Ga3Au4AgBa2 [P-4m2] was studied in r2SCAN, where its 4s-projected electron count per Ga site in the occupied bands equals 1.6, its E_F-referenced center of mass of the occupied Ga 4s partial DOS equals -6.16 eV, its 4p-projected electron count per Ga site in the occupied bands equals 2.5 and its E_F-referenced center of mass of the occupied Ga 4p partial DOS equals -2.88 eV.
Pt3Sc4 [R-3m] was studied in r2SCAN, where its modulus of rigidity equals 50.1 GPa, its Young's modulus E equals 132 GPa, its Poisson's coefficient ν equals 0.32, its theoretical density equals 9.31 g cm⁻³, its bulk modulus (K) equals 122 GPa and its elastic anisotropy (universal index) equals 0.17.